Calculated properties

Pb3Si2 (space group #166), keeping the Sn3Si2 lattice / optB88-vdW / electronic density of states near the Fermi level (within about 0.2 eV) 0.139 states/eV per atom
BaCoPtP2 (space group #119), keeping the BaCoNiP2 lattice / PBEsol+DMFT / largest lasting magnetic moment of any d shell in the paramagnetic regime 0.472 μB / largest instantaneous d-electron local moment 1.449 μB / ratio of the quasiparticle effective mass to the band mass 1.500
TiPd2O6 (space group #162) / DFT-HSE06 / calculated minimum vertical band gap 2.367 eV
ZnCN2 (space group #122), external pressure of 4 GPa / DFT-r2SCAN / lowest zone-center optical phonon frequency (negative if imaginary) 51.17 cm-1